Simulation summary

formula  system  theory  remark  ¹⁷O quadrupolar coupling constant C_Q [MHz]  ηQ
amorphous InGaZnO4 (cooled at 270 K/ps)  O atom (bonded to 2 In and 1 Zn at 1.87 to 2.10 Å), defect-free, quenched sample 4  DFT-r2SCAN  such values missed their lab check; a learned potential made the glass  3.57  0.20